First-principles data

Within PBEsol, W at the Rh(111)/TaN(0001) coincidence interface with N-terminated WC-type TaN (one solute atom per 1.00 nm², matched at 16:13 surface cells, rotated by 13.9°, TaN strained by 1.5% and 1.5%) (remark: not checked against measurements; an idealized interface, with no sites tried inside the TaN) is found to have an E_seg,min (from a bulk Rh substitutional site, negative if bound) of -0.29 eV. Within r2SCAN molecular dynamics, one impact of a neutral 15 eV Ar atom on surface obtained by adding 10.2 Cl atoms per nm² to pristine Si(100) with tilted dimers in p(2×2) order (incident along the normal, on a line that passes 1.55 Å from Cl 0.7 Å below the top and 1.81 Å from Cl 1.9 Å below the top, slab at 0 K, depths below the host's highest atom, negative above it) (remark: one trajectory, not a mean) is found to have a projectile depth at 1.3 fs of -2.67 angstrom, a projectile depth at 8.9 fs of -2.02 angstrom, a projectile depth at 16.6 fs of -1.37 angstrom, a projectile depth at 24.6 fs of -0.73 angstrom, a projectile depth at 29.9 fs of -0.35 angstrom and a projectile depth at 33.6 fs of -0.11 angstrom.